Computed values

Ag2CuSn (space group Pmm2) (+3% equibiaxial strain in (010), other strain components zero) was studied in DFT-PBE, where its average nearest-neighbor distance ⟨d_NN⟩ equals 2.919 Å, its distance from silver to the closest atom in its first coordination shell equals 2.901 Å and its d_max from Ag to its first coordination shell equals 3.112 Å.
Within PBE+D3(BJ), VSn2S6 (space group P-3m1) (-3% uniaxial strain along [11-20], other dimensions held) is found to have an average nearest-neighbor distance ⟨d_NN⟩ of 2.485 Å, a distance from sulfur to the closest atom in its first coordination shell of 2.400 Å and a d_max from S to its first coordination shell of 2.552 Å.
Within DFT-PBEsol, GaAlSb2 (space group R3m) (+2.4% equibiaxial strain in (0001), other strain components zero) is found to have an average nearest-neighbor distance ⟨d_NN⟩ of 2.685 Å, a distance from aluminum to the closest atom in its first coordination shell of 2.694 Å and a d_max from Al to its first coordination shell of 2.709 Å.
Within DFT-PBE, YbMg2Bi2 (space group P-3m1) (+2.4% equibiaxial strain in (0001), other strain components zero) is found to have an average nearest-neighbor distance ⟨d_NN⟩ of 3.068 Å, a distance from bismuth to the closest atom in its first coordination shell of 2.998 Å and a d_max from Bi to its first coordination shell of 3.349 Å.
Within DFT-PBEsol, W5Ge3 (space group P63/mcm) (+1% equibiaxial strain in (10-10), other strain components zero) is found to have an average nearest-neighbor distance ⟨d_NN⟩ of 2.564 Å, a distance from tungsten to the closest atom in its first coordination shell of 2.548 Å and a d_max from W to its first coordination shell of 3.251 Å.
LaMnSbO (space group P4/nmm) (using the LaZnSbO cell parameters) was studied in DFT-PBE, where its average nearest-neighbor distance ⟨d_NN⟩ equals 2.561 Å and its average of the 8 shortest interatomic distances from the Mn site equals 2.855 Å.
Within DFT-r2SCAN, Ag2SnSi (space group Pmn21) (using the Pt2SnSi cell parameters) is found to have an average nearest-neighbor distance ⟨d_NN⟩ of 2.594 Å and an average of the 9 shortest interatomic distances from the Ag site of 2.724 Å.
Within DFT-PBEsol, a sheet of HfSe2 (-0.8% biaxial strain in its plane) is found to have an average nearest-neighbor distance ⟨d_NN⟩ of 2.648 Å, a geometric thickness (center to center of the outermost atoms) of 3.165 Å, a distance from hafnium to the closest atom in its first coordination shell of 2.648 Å and a d_max from Hf to its first coordination shell of 2.648 Å.
Hf3CoPd2Ge3 (space group Amm2) (using the Ti3CoPd2Ge3 cell parameters) was studied in DFT-PBE, where its average nearest-neighbor distance ⟨d_NN⟩ equals 2.498 Å and its Hf-site bond distance averaged over the first neighbor shell equals 2.815 Å.
Within DFT-PBE, ZrTiSi4 (space group Amm2) (+1% equibiaxial strain in (001), other strain components zero) is found to have an average nearest-neighbor distance ⟨d_NN⟩ of 2.566 Å, a distance from titanium to the closest atom in its first coordination shell of 2.648 Å and a d_max from Ti to its first coordination shell of 2.814 Å.
Within DFT-PBEsol, TiN (+1.5% equibiaxial strain in (001), other strain components zero) is found to have an average nearest-neighbor distance ⟨d_NN⟩ of 2.103 Å, a distance from titanium to the closest atom in its first coordination shell of 2.103 Å and a d_max from Ti to its first coordination shell of 2.135 Å.
LiPSe2 (space group Cc) (+2.4% equibiaxial strain in (100), other strain components zero) was studied in DFT-PBE, where its average nearest-neighbor distance ⟨d_NN⟩ equals 2.412 Å, its distance from phosphorus to the closest atom in its first coordination shell equals 2.237 Å and its d_max from P to its first coordination shell equals 2.377 Å.
ZrSnS4 (space group P-3m1) (using the ZrSnSe4 cell parameters) was studied in PBE+D3(BJ), where its average nearest-neighbor distance ⟨d_NN⟩ equals 2.608 Å and its average of the 3 shortest interatomic distances from the S site equals 2.608 Å.
Within DFT-PBE, CoCuSnBi (space group P3m1) (using the AuCuSnBi cell parameters) is found to have an average nearest-neighbor distance ⟨d_NN⟩ of 2.680 Å and an average of the 8 shortest interatomic distances from the Co site of 2.776 Å.
Within DFT (LDA), a free-standing 2D crystal of CoVS2Br2 (+0.75% in-plane biaxial strain) is found to have an average nearest-neighbor distance ⟨d_NN⟩ of 2.309 Å, a geometric thickness (center to center of the outermost atoms) of 5.618 Å, a distance from vanadium to the closest atom in its first coordination shell of 2.345 Å and a d_max from V to its first coordination shell of 2.478 Å.
Within DFT-PBE, Ti3W4 (space group Fmmm) (+1.6% [001] uniaxial strain, lateral dimensions fixed) is found to have an average nearest-neighbor distance ⟨d_NN⟩ of 2.753 Å, a distance from titanium to the closest atom in its first coordination shell of 2.765 Å and a d_max from Ti to its first coordination shell of 3.422 Å.
A free-standing 2D crystal of AuCl was studied in DFT-PBE (remark: doubtful), where its average nearest-neighbor distance ⟨d_NN⟩ equals 2.365 Å, its geometric thickness (center to center of the outermost atoms) equals 3.598 Å, its cell parameter a equals 6.141 Å, its b-axis lattice constant equals 6.212 Å and its average of the 2 shortest interatomic distances from the Cl site equals 2.365 Å.
Within PBE+D3(BJ), Sb2Te3 (space group R-3m) (-4.5% equibiaxial strain in (0001), other strain components zero) is found to have an average nearest-neighbor distance ⟨d_NN⟩ of 2.981 Å, a distance from antimony to the closest atom in its first coordination shell of 2.956 Å and a d_max from Sb to its first coordination shell of 3.081 Å.
A free-standing 2D crystal of RuFeCS was studied in DFT-PBEsol, where its average nearest-neighbor distance ⟨d_NN⟩ equals 2.050 Å, its geometric thickness (center to center of the outermost atoms) equals 4.882 Å, its cell parameter a equals 2.776 Å, its b-axis lattice constant equals 5.210 Å and its average of the 6 shortest interatomic distances from the S site equals 2.484 Å.
Within PBE+D3(BJ), P2OSe2 (space group P4/nmm) (using the As2OSe2 cell parameters) is found to have an average nearest-neighbor distance ⟨d_NN⟩ of 2.281 Å and a P-site bond distance averaged over the first neighbor shell of 2.368 Å.
NaCrO2 (space group C2/m) (-4.5% equibiaxial strain in (001), other strain components zero) was studied in DFT-PBEsol, where its average nearest-neighbor distance ⟨d_NN⟩ equals 2.030 Å, its distance from chromium to the closest atom in its first coordination shell equals 1.960 Å and its d_max from Cr to its first coordination shell equals 1.966 Å.
Within DFT-PBE, HfZrSi2O8 (space group I-4m2) (+1.6% equibiaxial strain in (001), other strain components zero) is found to have an average nearest-neighbor distance ⟨d_NN⟩ of 1.739 Å, a distance from zirconium to the closest atom in its first coordination shell of 2.192 Å and a d_max from Zr to its first coordination shell of 2.283 Å.
Nb2AsP (space group Imm2) (-2.25% biaxial strain in the (001) plane, other dimensions held) was studied in DFT (LDA), where its average nearest-neighbor distance ⟨d_NN⟩ equals 2.487 Å, its distance from phosphorus to the closest atom in its first coordination shell equals 2.468 Å and its d_max from P to its first coordination shell equals 2.486 Å.
Within DFT (LDA), GeSiO4 (space group C2) (using the SnSiO4 cell parameters) is found to have an average nearest-neighbor distance ⟨d_NN⟩ of 1.653 Å.